First-principles data

Crystal	Case	Functional	Length of the O–H bond to the most positive H atom [Å]	Vibrational zero-point energy [kJ/mol]	Ligancy of Pt
aqueous [Pt(NO3)2(H2O)2]	square planar, singlet, ligand bound by 2 O; ligand, in any protonation state: nitrate	B3LYP-D4/C-PCM with no outer waters	0.975	222.7	4